First-principles data

We ran PBE force theorem, Monte Carlo on chromium antimony trisulfide [Pnma] (transition: Curie) and found that its TC (magnetic force theorem) is 53 K.
When LiVS2 [R-3m] (share: 18) is calculated with HSE06 with 18% exact exchange, the HSE06 band gap with 18% exact exchange is 1.15 eV.